DFT results

the aqueous equilibrium [MoO3(OH)]⁻ + C2H6O2 ⇌ [MoO3(C2H5O2)]⁻ + H2O, ligand, in any protonation state: ethylene glycol by PBE0-D3(BJ)/SMD//B3LYP-D4 with 12 explicit outer waters (remark: not checked against measurements, and ωB97M-V/SMD's mean absolute error on binding constants is 1.8 log units) → log_10 K (25 °C) -1.8
H2O2 binding to [RuO(H2O)5]²⁺ in water (giving [Ru(HO2)(OH)(H2O)4]²⁺ + H2O), ligand, in any protonation state: peroxide by r2SCAN-D4/SMD//B3LYP-D4 with no outer waters (remark: not checked against measurements, and ωB97M-V/SMD's mean absolute error on binding constants is 8.1 log units) → log_10 K (25 °C) 7.6
reaction of [Zr(OH)4(H2O)2] with C4H6O6 in water to give [Zr(C4H3O6)(OH)(H2O)4] and H2O, ligand, in any protonation state: L-tartrate by r2SCAN-D4/SMD//B3LYP-D4 with 12 explicit outer waters (remark: not checked against measurements, and ωB97M-V/SMD's mean absolute error on binding constants is 1.8 log units) → log_10 K (25 °C) 10.5
the aqueous equilibrium [TeO(OH)5]⁻ + HF ⇌ [TeOF(OH)4]⁻ + H2O by PBE0-D3(BJ)/SMD//B3LYP-D4 with 12 explicit outer waters (remark: not checked against measurements, and ωB97M-V/SMD's mean absolute error on binding constants is 1.8 log units) → log_10 K (25 °C) 2.0